First-principles data

| Compound | Space group | Theory | Calcium electric field gradient (Vzz) [×10²¹ V/m²] | Calcium electric field gradient (EFG) asymmetry parameter | Unsigned quadrupole coupling constant (QCC) of Ca [MHz] | Highest nuclear quadrupole resonance frequency of calcium [MHz] | Zinc electric field gradient (Vzz) [×10²¹ V/m²] | Zinc electric field gradient (EFG) asymmetry parameter |
|---|---|---|---|---|---|---|---|---|
| Ca2Ga3Rh4Zn | P-4m2, #115 | DFT (r2SCAN) | -0.16 | 0.64 | 0.154 | 0.031 | 0.93 | 0.00 |